First-principles data

r2SCAN run on CaMg5Se6 in C2/m finished: elastic stiffness constant C46 = -0.8 GPa
r²SCAN+U+rVV10 run on Rb2WBr2F4 in I4/mmm finished: net spin moment = 0.00 Bohr magnetons per atom
r²SCAN+U run on Sc2GaVO6 in R3 finished: Weiss constant θ = -11 K
r2SCAN run on ZnRhPuO6 in P-31c finished: electron DOS mass mde = 15 m_e, effective DOS Nc (T = 300 K) = 1.4e+21 cm⁻³, energy offset of the next same-spin conduction band = 0.05 eV, effective mass of a hole (m*h) = 2.9 m_e, hole density-of-states effective mass = 5.1 m_e, effective density of states in the valence band at 300 K = 2.9e+20 cm⁻³
r2SCAN run on Pr3Si2O7Cl3 in P2_1 (remark: 4f levels left out) finished: theoretical change in the smallest direct energy gap per unit volumetric strain = -2.28 eV, incompressibility K = 91.0 GPa
r2SCAN run on Mg6Ni2Ga in Immm finished: formation enthalpy = -0.12 eV per atom
r2SCAN run on La6CS5 in C2/m finished: La 5d partial density of states at the Fermi level per eV per La atom = 0.62, La 4f partial density of states at the Fermi level per eV per La atom = 0.12, C 2p partial density of states at the Fermi level per eV per C atom = 0.087, S 3p partial density of states at the Fermi level per eV per S atom = 0.052
r2SCAN run on VZn15 in P-6m2 finished: minimum Zn–Zn interatomic distance = 2.66 Å, V–Zn nearest-neighbor distance = 2.68 Å
r2SCAN run on CaAg4Al2 in I4/mmm finished: K0 = 87 GPa
r2SCAN run on Y6ZnSn2 in P-62m, 119Sn Mössbauer spectrum finished: isomer shift (IS) at the Sn site relative to CaSnO3 or SnO2 = 1.75 mm/s, Mössbauer quadrupole splitting of tin = -0.39 mm/s, electric field gradient Vzz at Sn = 4.76 ×10²¹ V/m², (Vxx − Vyy)/Vzz at the Sn site = 0.00
r²SCAN+rVV10 run on SrRuP in P4/nmm finished: average QTAIM charge of Sr = 1.04 e, average QTAIM charge of Ru = -0.20 e, average QTAIM charge of P = -0.82 e
r²SCAN with spin–orbit coupling run on suanite (magnesium pyroborate) finished: magnitude of the valence-band spin splitting = 0.00 meV, k-linear spin-splitting coefficient of the valence band = 0.00 eV Å, spin-splitting energy ΔE (CB) = 0.00 meV, spin-splitting coefficient αCB = 0.00 eV Å
HSE06 run on BiMnSe2Br in Pnma finished: theoretical band gap = 2.24 eV
r2SCAN run on Ru4Ga3Al in Pmmm finished: plasma frequency = 6.80 eV, rms electron group velocity at EF = 5.32 ×10⁵ m/s, electrical resistivity times electron MFP = 6.54 ×10⁻¹⁶ Ω m², minimum plasma frequency = 6.14 eV, largest principal value of ωp = 7.22 eV, resistivity scaling figure of merit ρλ for the best axis = 5.64 ×10⁻¹⁶ Ω m²
r2SCAN run on Zr2Ir2Ga in Immm finished: density of states at the Fermi level with spin-orbit coupling = 0.72 per eV per atom
r2SCAN run on Sr3CaGa2 in Immm finished: elastic stiffness constant C44 = 8.5 GPa, elastic stiffness constant C55 = 10.2 GPa, elastic stiffness constant C66 = 13.9 GPa